With HSE06 hybrid DFT, we obtain for YPoI [No. 59] a theoretical VBM–CBM gap of 1.56 eV.
Calculations on Cs2PbNb6Cl18 [No. 148] with r²SCAN+rVV10 yield an average Bader volume per Cs atom of 35.2 Å3, an average Bader volume per Pb atom of 24.0 Å3, an average Bader volume per Nb atom of 13.8 Å3 and an average Bader volume per Cl atom of 27.6 Å3.